Simulation summary

Within DFT (PBEsol), the (11-20) face of Mn4NiAuN2 (space group P-6m2) (slab thickness = 7.0 Å) is found to have a work function of 4.3 eV.
Within r2SCAN+SOC, the (010) face of Hf2NbWC4 (space group C2/m) (slab thickness = 6.3 Å) is found to have a work function of 3.7 eV.
The (110) face of Sc5SnBi4 (space group I4/m) (slab thickness = 13.2 Å) was studied in HSE06 hybrid DFT, where its work function equals 4.6 eV.
The (110) surface of IrRhZnAl (space group F-43m) (10.5 Å film) was studied in r2SCAN meta-GGA, where its work function equals 4.8 eV.
Within HSE03, the (110) face of ZrNb2Mo (space group P4/mmm) (slab thickness = 9.1 Å) is found to have a work function of 4.3 eV.
The (10-10) face of Sc3As2S (space group P-3m1) (slab thickness = 13.1 Å) was studied in r2SCAN meta-GGA, where its work function equals 3.9 eV.
Within WC, the (010) face of AgAl3 (space group Pmmn) (slab thickness = 8.0 Å) is found to have a work function of 4.4 eV.
Within r2SCAN meta-GGA, the (110) face of ScCrO4 (space group I41/amd) (slab thickness = 7.2 Å) is found to have a work function of 5.5 eV.
Within MS1, the (110) face of ordered W0.25Mo0.75 (space group Fm-3m) (slab thickness = 6.7 Å) is found to have a work function of 4.6 eV.
A (001)-oriented slab of La3Ni3Ge2 (thickness ≈ 8 Å, indices referred to the ordered cell) was studied in DFT (PBEsol), where its work function equals 3.5 eV.
Within DFT (PBEsol), the (100) surface of Rb2RuCl4Br2 (space group I4/mmm) (3.6 Å film) is found to have a work function of 5.6 eV.
The (110) face of RuPdAs (space group F-43m) (slab thickness = 12.1 Å) was studied in HSEsol+SOC, where its work function equals 4.9 eV.
The (001) face of FeCo2Al8 (space group Immm) (slab thickness = 5.3 Å) was studied in DFT (PBEsol) (remark: not the ground state), where its work function equals 4.5 eV.
Within r2SCAN meta-GGA, the (110) surface of Zr3AlN (space group Cmcm) (6.4 Å film) is found to have a work function of 3.4 eV.
The (100) face of Sc2PdSi2 (space group P4/mbm) (slab thickness = 12.6 Å) was studied in r2SCAN+D3(BJ), where its work function equals 3.6 eV.
A neutral missing tantalum atom (V_Ta) in a sheet of TaPdNiTe3 (36-site supercell) was studied in r2SCAN meta-GGA, where its work function equals 4.7 eV.
Within HSE06 hybrid DFT, the (100) face of MgNi6In5 (space group C2/m) (slab thickness = 19.6 Å) is found to have a work function of 4.6 eV.
Within HSE06 hybrid DFT, a (100) film of CaAuZn3 (about 8 Å thick, with Pt for the outermost Au) is found to have a work function of 3.2 eV.
Within DFT (PBEsol), the (010) face of Ca3Pt4Ga2 (space group C2/m) (slab thickness = 4.2 Å) is found to have a work function of 3.5 eV.
Within rMS-RPBEl, a 2D sheet of ScHfTe4 (space group P2/m) (1L nanosheet) is found to have a work function of 5.5 eV.
Within SOGGA, the (100) face of ordered In0.5Ga0.5P0.5Sb0.5 (space group Pmm2) (slab thickness = 6.3 Å) (remark: doubtful) is found to have a work function of 4.5 eV.
Within DFT (PBEsol), the (101) face of PtIn2 (space group I4/mcm) (slab thickness = 8.5 Å) is found to have a work function of 4.4 eV.
The (010) face of Nb5Mo (space group Cmmm) (slab thickness = 6.8 Å) was studied in r2SCAN meta-GGA, where its work function equals 4.6 eV.
The (101) face of PdZnIn4 (space group P4/mmm) (slab thickness = 14.8 Å) was studied in r2SCAN meta-GGA, where its work function equals 4.1 eV.